With DFT (r2SCAN), we obtain for Ag2Zn5Al (space group Pbam) a plasma frequency of 8.02 eV, a rms Fermi velocity of 11.4 ×10⁵ m/s, a resistivity times mean free path of 9.34 ×10⁻¹⁶ Ω m², a lowest plasma frequency of 7.03 eV, a highest plasma frequency of 8.52 eV and a resistivity times mean free path along best axis of 8.06 ×10⁻¹⁶ Ω m².
With r²SCAN+rVV10, we obtain for CuMnTe4 (space group P21/c) a field gradient Vzz (Cu) of 0.49 ×10²¹ V/m², a field gradient's asymmetry (Cu) of 0.77, a quadrupole coupling size (Cu) of 2.59 MHz, a highest NQR line (Cu) of 1.42 MHz, a field gradient Vzz (Mn) of 0.89 ×10²¹ V/m² and a field gradient's asymmetry (Mn) of 0.91.
With DFT (r2SCAN), we obtain for BaPtZnSn2 (space group P4/nmm) a nearest neighbours (Pt–Sn) of 2.70 Å, a nearest neighbours (Zn–Sn) of 2.81 Å and a nearest neighbours (Ba–Sn) of 3.56 Å.
With DFT (r2SCAN), we obtain for TmFe6Sn6 (space group P6/mmm) a permittivity at 633 nm (ε1) of 5.5 and a permittivity at 633 nm (ε2) of 24.